Computed values

DD-PBE0 run on intact O2 molecule in the interstitial space of amorphous In–Ga–Zn oxide (In/Ga/Zn = 3/1/1) (remark: a learned potential made the glass; not checked against measurements, and a related check on crystals missed) finished: void-adjacent-site standard deviation of the effective U = 0.38 eV